First-principles data

According to PBEsol, Hf4RhAu [P4/mmm] (remark: without LO-TO splitting) has a maximum zone-center phonon frequency (no LO-TO splitting) of 172 cm-1. At the SevenNet-0 (machine-learned potential) level, Ge₇C [Pmm2, no. 25] (remark: doubtful: it relaxed to a cell whose proportions differ from the given one's by over 8%; without LO-TO splitting) shows a maximum zone-center phonon frequency (no LO-TO splitting) of 552 cm-1.